DFT results

[harmonic transition-state theory on r2SCAN+rVV10//rev-vdW-DF2] reaction RhCp(CO)* → Rh(CO)* + (Cp)* on Rh(211) (remark: the same calculation in rev-vdW-DF2 missed its lab check on barriers; an adsorbate's ring lies on the surface, and has nearly left its metal; the saddle has no imaginary mode on a rigid slab; the slab's lower magnetic state isn't used): log10 of the forward rate constant in s⁻¹ at 200 °C = 9.2, log10 of the forward rate constant in s⁻¹ at 300 °C = 9.9, log10 of the forward rate constant in s⁻¹ at 400 °C = 10.3
[harmonic transition-state theory on RPBE//rev-vdW-DF2] reaction Ru(C2H5)Cp(CO)2* → Ru(C2H5)(CO)2* + (Cp)* on Ru(10-15) precovered with 8.9 O per nm², 1.69 nm² cell (remark: the layer rearranges into a higher form than its reference, and a lower one may exist; the layer has a lower arrangement that the search missed; the search may have missed a lower arrangement of the layer; DFT didn't follow the whole path; may be too fast, as any rise to the separated fragments isn't counted): log10 of the forward rate constant in s⁻¹ at 200 °C = -14.5, log10 of the forward rate constant in s⁻¹ at 300 °C = -9.7, log10 of the forward rate constant in s⁻¹ at 400 °C = -6.3